DFT results

interstitial O in a metal/insulator/metal stack of amorphous SiO2 between Mo(110) electrodes, with 1.8 more O per nm², 3.3 Å into the electrode, measured from interface 1, 8.9×10¹³/cm² by GGA-PBEsol (remark: one site in one model) => q_B(O), the net Bader charge -1.25 e
O on N's site in a stack of orthorhombic Hf0.5Zr0.5O2 between TiN(111) electrodes with 5.6 more O per nm², 3.5 Å inside the electrode from interface 1, at a site bonded to 6 Ti, 6.3×10¹³ per cm² by LAK (remark: one site in one model) => q_B(O), the net Bader charge -1.47 e